{"formula": "clean Ir(111)", "case": "surface Ir atom (bonded to 9 Ir, and to Cl of the adsorbate; 0.1 Å above the adsorbate-free surface's top heavy atom; one of 2 alike) beside intact adsorbed AlCl3, coverage 0.98 × 10¹⁴ cm⁻²", "xc": "r2SCAN+rVV10", "shortest bond length Ir-Ir [Å]": 2.70, "longest bond length Ir-Ir [Å]": 2.79, "bond length Ir-Cl (to the adsorbate) [Å]": 2.46}